Simulation summary

| Crystal | System | Theory | Remark | Result |
|---|---|---|---|---|
| Hf(OH)₃–OHf(OH)₃ + H₃O⁺(aq) (Hf–O acid hydrolysis, HfO₂ cluster model) | no further explicit waters, etchant at 1 mol/L, hydrolysis | ωB97M-V/SMD//B3LYP-D4 | this method missed its lab check; includes the metal's uptake of water; the metal may hold too few waters; with so few waters the separated reactants lie too high, so the etchant seems too reactive; forms with a further bridge, which can be much lower, were left out | electronic energy of the pre-reaction complex with respect to the separated reactants -137.8 kJ mol⁻¹; TS electronic energy relative to free reactants (Hf-O bond breaking) -67.5 kJ mol⁻¹; electronic energy of the post-reaction complex with respect to the separated reactants -71.9 kJ mol⁻¹ |
| aqueous oxidation of the Si-P bond of SiH2(OH)-PH2 (a cluster model of phosphorus-doped silicon) by HO2⁻ | with 3 extra water molecules treated explicitly, 1 mol L⁻¹ etchant, oxidation via a multistep mechanism | ωB97M-V/SMD//B3LYP-D4 | this method missed its lab check | electronic energy of the pre-reaction complex with respect to the separated reactants -65.9 kJ mol⁻¹; electronic energy of transition state 1 (silicon–oxygen bond formation) referenced to the infinitely separated reactants -38.4 kJ mol⁻¹; electronic energy change on forming the intermediate adduct from the isolated reactants -67.1 kJ mol⁻¹; electronic energy of the second transition state relative to the separated reactants (P-O forms, Si-P breaks, O-O breaks and H transfer) -27.7 kJ/mol; electronic energy of the post-reaction complex with respect to the separated reactants -473.2 kJ mol⁻¹ |
| aqueous Ge–H oxidation of germanium, modeled as a Ge(GeH₃)F₂-H cluster, with H₂O₂ as the oxidant | with 3 extra water molecules treated explicitly, 1 mol L⁻¹ etchant, oxidation via a multistep mechanism | ωB97M-V/SMD//B3LYP-D4 | this method missed its lab check | electronic energy of the pre-reaction complex with respect to the separated reactants -31.1 kJ mol⁻¹; electronic energy change from the isolated reactants to the first TS (germanium–oxygen bond formation and 2 hydrogen transfers) 6.4 kJ mol⁻¹; electronic energy change on forming the intermediate adduct from the isolated reactants -9.6 kJ mol⁻¹; electronic energy of the post-reaction complex with respect to the separated reactants -425.9 kJ mol⁻¹ |
| aqueous cleavage of the In-O bond of In(OH)2(H2O)-OSn(OH)3 (a cluster model of an oxide of In, Ga, Zn or Sn, such as IGZO or ITO) by oxalic acid | extra explicit waters: 3, etchant: 1 M, path: new group binds to the metal first | ωB97M-V/SMD//B3LYP-D4 | this method missed its lab check; includes the metal's uptake of water; the metal may hold too few waters; forms with a further bridge, which can be much lower, were left out | electronic energy of the pre-reaction complex with respect to the separated reactants -84.0 kJ mol⁻¹; electronic energy of transition state 1 (indium–oxygen bond formation) referenced to the infinitely separated reactants -53.3 kJ mol⁻¹; electronic energy ΔE of intermediate 1 (bond unbroken, new ligand other than H₂O on the metal centre) with respect to the free reactants -133.4 kJ mol⁻¹; relative electronic energy of intermediate 2 with the bond uncleaved and a new ligand other than water at the metal center (separated reactants = 0) -162.0 kJ mol⁻¹; ΔE(TS3, In–O cleavage) relative to isolated reactants -96.8 kJ mol⁻¹; electronic energy of the post-reaction complex with respect to the separated reactants -102.4 kJ mol⁻¹ |
| Si–Ge bond-breaking reaction with two HF in aqueous etching of SiGe, modeled by the Si(GeH₃)(OH)₂-GeH₃ cluster | explicit solvation by 3 extra waters, 1 molar etchant in preassociated form, associative channel | ωB97M-V/SMD//B3LYP-D4 | this method missed its lab check | electronic energy of the pre-reaction complex with respect to the separated reactants -34.5 kJ mol⁻¹; electronic energy of transition state 1 (silicon–fluorine bond formation) referenced to the infinitely separated reactants -8.4 kJ mol⁻¹; electronic energy of INT1 (adduct) relative to the isolated reactants -23.9 kJ mol⁻¹; electronic energy of TS2 (Si-Ge bond cleavage) relative to the separated reactants -1.7 kJ mol⁻¹; E_elec rel. to isolated reactants (2nd intermediate, bond broken, new group on centre) -12.0 kJ mol⁻¹; ΔEel for separated reactants → TS3 (2 H transferred) 0.5 kJ mol⁻¹ |
| Si–O bond cleavage in Si(OH)₂F-OSiH₃ (a cluster model of SiO₂) by H₂PO₄⁻ in aqueous solution | microsolvated by 3 extra waters, 1 mol/L etchant, associative route | ωB97M-V/SMD//B3LYP-D4 | this method missed its lab check | electronic energy of the pre-reaction complex with respect to the separated reactants -59.2 kJ mol⁻¹; electronic energy of transition state 1 (silicon–oxygen bond formation) referenced to the infinitely separated reactants -52.4 kJ mol⁻¹; electronic energy of INT1 (adduct) relative to the isolated reactants -63.5 kJ mol⁻¹; electronic energy of TS2 (H transfer) relative to the separated reactants -27.5 kJ mol⁻¹; electronic energy ΔE of intermediate 2 (adduct) referenced to the free reactants -28.8 kJ mol⁻¹; ΔE(TS3, Si–O cleavage) relative to isolated reactants -23.9 kJ mol⁻¹ |
| Si-N cleavage reaction in silicon nitride wet etching by aqueous H₂F₃⁻ (model cluster Si(NHSiH₃)₃-NH₂) | microsolvated by 3 extra waters, 1 mol/L etchant, associative route | ωB97M-V/SMD//B3LYP-D4 | this method missed its lab check | electronic energy of the pre-reaction complex with respect to the separated reactants -71.4 kJ mol⁻¹; electronic energy of transition state 1 (silicon–fluorine bond formation) referenced to the infinitely separated reactants -62.5 kJ mol⁻¹; electronic energy change on forming the intermediate adduct from the isolated reactants -130.5 kJ mol⁻¹; E_elec(TS2, Si–N breaking and H transfer) − E_elec(separated reactants) -89.0 kJ mol⁻¹; electronic energy of the post-reaction complex with respect to the separated reactants -178.1 kJ mol⁻¹ |
| H₃PO₄-assisted hydrolysis of the Si–N bond in the silicon nitride cluster model SiF₃-N(SiH₃)₂ in aqueous solution | microsolvated by 3 extra waters, 1 mol/L etchant, associative route | ωB97M-V/SMD//B3LYP-D4 | this method missed its lab check | electronic energy of the pre-reaction complex with respect to the separated reactants -37.1 kJ mol⁻¹; electronic energy of transition state 1 (silicon–oxygen bond formation) referenced to the infinitely separated reactants -24.5 kJ mol⁻¹; electronic energy of INT1 (adduct) relative to the isolated reactants -48.6 kJ mol⁻¹; ΔE(TS2, 2 H transfers) relative to separated reactants -37.6 kJ mol⁻¹; electronic energy ΔE of intermediate 2 (adduct) referenced to the free reactants -45.7 kJ mol⁻¹; electronic energy ΔE of the third TS (transfer of H) measured from the isolated reactants -29.2 kJ mol⁻¹ |
| Ge–Te bond cleavage in GeH₂(OH)-TeGeH₃ (a cluster model of GeTe) by HCl in aqueous solution | explicit solvation by 3 extra waters, 1 molar etchant in preassociated form, direct channel, not via an adduct | ωB97M-V/SMD//B3LYP-D4 | this method missed its lab check | electronic energy of the pre-reaction complex with respect to the separated reactants -45.2 kJ mol⁻¹; electronic energy of the transition state relative to the separated reactants (Ge-Cl forms and Ge-Te breaks) -3.5 kJ/mol; electronic energy of the post-reaction complex with respect to the separated reactants -10.6 kJ mol⁻¹ |
| Si(SiH₃)₃-H + NH₃ (Si-H cleavage in water, Si cluster model) | adduct-free direct pathway, 1 M etchant, 3 added explicit waters | ωB97M-V/SMD//B3LYP-D4 | this method missed its lab check | electronic energy of the pre-reaction complex with respect to the separated reactants -20.3 kJ mol⁻¹; electronic energy of the first transition state relative to the separated reactants (Si-N forms and Si-H breaks) 109.4 kJ/mol; electronic energy of the intermediate (bond cleaved, new group on the center) relative to the separated reactants 110.5 kJ mol⁻¹; electronic energy of TS2 (H transfer) relative to the separated reactants 113.7 kJ mol⁻¹; electronic energy of the post-reaction complex with respect to the separated reactants -9.7 kJ mol⁻¹ |
| aqueous oxidation of the Si-Si bond of SiHF-Si on an edge of a ten-atom cage cut from silicon and capped with H, as on a (100) face (a cluster model of silicon) by peracetic acid | with 3 extra water molecules treated explicitly, 1 mol L⁻¹ etchant, oxidation via a multistep mechanism | ωB97M-V/SMD//B3LYP-D4 | this method missed its lab check | electronic energy of the pre-reaction complex with respect to the separated reactants -39.2 kJ mol⁻¹; TS1 electronic energy relative to infinitely separated reactants (Si-O bond forming, H transferring) -22.3 kJ mol⁻¹; electronic energy change on forming the intermediate adduct from the isolated reactants -27.1 kJ mol⁻¹; electronic energy of the post-reaction complex with respect to the separated reactants -543.8 kJ mol⁻¹ |
| aqueous cleavage of the Ge-Ge bond of GeH2(GeH3)-GeH3 (a cluster model of germanium) by F⁻ with NH4⁺ | explicit solvation by 3 extra waters, 1 molar etchant in preassociated form, direct channel, not via an adduct | ωB97M-V/SMD//B3LYP-D4 | this method missed its lab check | electronic energy of the pre-reaction complex with respect to the separated reactants -29.7 kJ mol⁻¹; electronic energy of the first intermediate relative to the separated reactants (with the bond broken and a new group on the center) 82.8 kJ/mol; E_elec rel. to isolated reactants (2nd intermediate, bond broken, new group on centre) 82.8 kJ mol⁻¹; electronic energy ΔE of the third TS (transfer of H) measured from the isolated reactants 111.4 kJ mol⁻¹; electronic energy of the post-reaction complex with respect to the separated reactants 15.8 kJ mol⁻¹ |
| Si-N cleavage reaction in silicon nitride wet etching by aqueous HF₂⁻ (model cluster Si(OH)₃-NH₂) | microsolvated by 3 extra waters, 1 mol/L etchant, associative route | ωB97M-V/SMD//B3LYP-D4 | this method missed its lab check | electronic energy of the pre-reaction complex with respect to the separated reactants -61.2 kJ mol⁻¹; electronic energy of transition state 1 (silicon–fluorine bond formation) referenced to the infinitely separated reactants -49.8 kJ mol⁻¹; electronic energy change on forming the intermediate adduct from the isolated reactants -112.3 kJ mol⁻¹; electronic energy of TS2 (Si-N bond cleavage) relative to the separated reactants -89.8 kJ mol⁻¹; electronic energy of the post-reaction complex with respect to the separated reactants -117.2 kJ mol⁻¹ |
| oxidation of the Ge-Si bond in the SiGe cluster model GeH(SiH₃)₂-SiH₃ by aqueous peracetic acid | oxidation by a one-step mechanism, 1 mol dm⁻³ etchant, 3 explicit water molecules added | ωB97M-V/SMD//B3LYP-D4 | this method missed its lab check | electronic energy of the pre-reaction complex with respect to the separated reactants -31.8 kJ mol⁻¹; electronic energy of the transition state relative to the separated reactants (Ge-O forms, Si-O forms, Ge-Si breaks, O-O breaks and H transfer) 55.4 kJ/mol; electronic energy of the post-reaction complex with respect to the separated reactants -456.1 kJ mol⁻¹ |
| the aqueous cleavage of the Si-Ge bond of SiH2(GeH3)-GeH3 (a cluster model of SiGe) by water (helped by F⁻) | 3 further explicit waters, etchant at 1 mol/L, direct path with no adduct | ωB97M-V/SMD//B3LYP-D4 | this method missed its lab check | electronic energy of the pre-reaction complex with respect to the separated reactants -25.2 kJ mol⁻¹; electronic energy of the intermediate (bond cleaved, new group on the center) relative to the separated reactants 23.1 kJ mol⁻¹; electronic energy of TS2 (H transfer) relative to the separated reactants 49.7 kJ mol⁻¹; electronic energy of the post-reaction complex with respect to the separated reactants -80.3 kJ mol⁻¹ |
| acidic hydrolysis of Si(NHSiH₃)(OSiH₃)(OH)-OSiH₃ (a SiON cluster model) at the Si-O bond by H₃O⁺ in aqueous solution | microsolvated by 3 extra waters, 1 mol/L etchant, associative route | ωB97M-V/SMD//B3LYP-D4 | this method missed its lab check | electronic energy of the pre-reaction complex with respect to the separated reactants -38.1 kJ mol⁻¹; electronic energy of transition state 1 (silicon–oxygen bond formation) referenced to the infinitely separated reactants -35.2 kJ mol⁻¹; electronic energy of INT1 (adduct) relative to the isolated reactants -47.9 kJ mol⁻¹; electronic energy of TS2 (H transfer) relative to the separated reactants -34.5 kJ mol⁻¹; electronic energy ΔE of intermediate 2 (adduct) referenced to the free reactants -42.0 kJ mol⁻¹; electronic energy ΔE of the third TS (transfer of H) measured from the isolated reactants -27.8 kJ mol⁻¹ |